First-principles data

At the rev-vdW-DF2 level, solid molybdenum formation via MoBr4(g) + 4/3 NH3(g) → Mo(s) + 2/3 N2(g) + 4 HBr(g) (remark: this method missed its lab check, putting depositions too far uphill) shows a reaction energy (electronic) of 1.94 eV, a Gibbs free energy of reaction at 200 °C and 1 bar partial pressure of each gas of 0.16 eV, a Gibbs free energy of reaction at 300 °C and 1 bar partial pressure of each gas of -0.12 eV and a Gibbs free energy of reaction at 400 °C and 1 bar partial pressure of each gas of -0.40 eV.
According to optB88-vdW//rev-vdW-DF2, the reaction Ru(acac)2(CO)2(g) + 25/2 O2(g) → Ru(s) + 12 CO2(g) + 7 H2O(g) (acac: acetylacetonate) (remark: this method missed its lab check, putting depositions too far uphill) has a reaction energy (electronic) of -50.94 eV, a Gibbs free energy of reaction at 200 °C and 1 bar partial pressure of each gas of -54.11 eV, a Gibbs free energy of reaction at 300 °C and 1 bar partial pressure of each gas of -54.80 eV and a Gibbs free energy of reaction at 400 °C and 1 bar partial pressure of each gas of -55.49 eV.
According to rev-vdW-DF2, the reaction Rh(C2H4)2Cp(g) + 49/2 H2O2(g) → Rh(s) + 9 CO2(g) + 31 H2O(g) (remark: this method missed its lab check, putting depositions too far uphill) has a reaction energy (electronic) of -76.84 eV, a Gibbs free energy of reaction at 200 °C and 1 bar partial pressure of each gas of -86.54 eV, a Gibbs free energy of reaction at 300 °C and 1 bar partial pressure of each gas of -88.47 eV and a Gibbs free energy of reaction at 400 °C and 1 bar partial pressure of each gas of -90.34 eV.